{"formula": "the gas-phase ion-pair formation e⁻ + GaBr2I → GaBrI⁺ + Br⁻ + e⁻", "xc": "B2GP-PLYP-D3(BJ)//ωB97X-D3(BJ)", "remark": "not checked against measurements", "thermochemical onset at 0 K [eV]": 7.74}
{"formula": "NiSi (MnP-type), (101) twin boundary, Cu on Ni site", "case": "1.01 nm² per solute atom", "xc": "RPBE", "remark": "not checked against measurements", "ΔE_seg for the lowest-energy segregation site, bulk NiSi substitutional reference (negative = attractive) [eV]": -0.43}
{"formula": "bare a-InGaZnO4 surface", "case": "surface O atom (bonded to Ga, Zn and In, and to Ti of the adsorbate; 1.7 Å below the adsorbate-free surface's top heavy atom) beside intact adsorbed TiCl4, θ = 0.86 nm⁻²", "xc": "HSE06 ΔSCF on r²SCAN+rVV10 geometries", "remark": "its lab check passed, but had no case like this; one small patch, and a learned potential made the glass", "binding energy Eb of the oxygen 1s level with respect to the vacuum level of the surface without adsorbates (calibrated to one measured line) [eV]": 536.47, "O 1s core-level shift with respect to the substrate line [eV]": 0.42}
{"formula": "the Ti-terminated C49 TiSi2(010) / 7 atomic planes of N-terminated rock-salt TiN(111) / Ti-terminated C49 TiSi2(010) junction", "case": "listed from the bottom up, matched at 3:5:3 surface cells, strained by up to 2.2%, close-packed rows parallel", "xc": "r²SCAN + Landauer transport", "remark": "this method missed its lab check on sharp joins of pure metals; an idealized interface; may not be converged; a lower structure may exist", "area-normalized resistance [fΩ m²]": 11.6, "mean electron reflection probability [%]": 71.8, "Landauer conductance per unit area [×10¹⁵ S/m²]": 0.06180}
{"formula": "neutral V atom interacting with a neutral Se atom in vacuum", "case": "lowest-lying state found, measured from the free-atom dissociation limit", "xc": "scalar-relativistic MP2", "remark": "not checked against measurements", "interaction energy at a separation of 1.6 Å [eV]": 3.715, "interaction energy at a separation of 1.8 Å [eV]": -1.434, "interaction energy at a separation of 2 Å [eV]": -3.118}
{"formula": "ferroelectric Pca2_1 Hf0.5Zr0.5O2(001) film sandwiched between Ir(110) electrodes under short-circuit conditions", "case": "8 cation planes thick, ordered alloy, fcc Ir strained to fit the film, abrupt single-domain model, polarization counted from cubic fluorite, polarized from bottom to top, with one O moved from the film's outermost layer into the electrode at the bottom interface, one per 79 Å², neutral cell", "xc": "RPBE on r²SCAN+rVV10 geometries", "remark": "not checked against measurements; an unfinished lab check has two electrodes in the wrong order", "E(O moved into electrode) − E(O on its original site) [eV]": 4.56}
{"formula": "the gas-phase dissociative electron attachment e⁻ + c-C4F8 → c-C4F7⁻ + F", "case": "parent molecule: octafluorocyclobutane", "xc": "ωB97M-V//ωB97X-D3(BJ)", "remark": "not checked against measurements", "thermochemical onset at 0 K [eV]": 1.76}
{"formula": "Rh(CF3C(O)CC(CF3)O) adsorbed on Rh(111)", "xc": "optB88-vdW//rev-vdW-DF2", "remark": "the same calculation in rev-vdW-DF2 missed its lab check", "energy of formation from Rh(s), H2O(g), CH4(g), HF(g) and H2(g) [eV]": 9.84}